Computed values

formula	case	method	d(Si–Si) at the TS (bond formed) [Å]	transition-state interatomic distance of the C–Si bond made in the reaction [Å]	d(Si–C) at the TS (bond cleaved) [Å]	lower bound on the imaginary vibrational wavenumber of the transition state [1/cm]
hydrogen-passivated (2×1) reconstruction of the silicon (001) surface, outside the reaction site	reaction SiH3CH3(g) → SiH3* + CH3* (dissociative adsorption) at the two atoms of one dimer (bare Si and bare Si), slab model with a 2.36 nm² lateral cell	r2SCAN+rVV10	2.70	2.42	1.99	295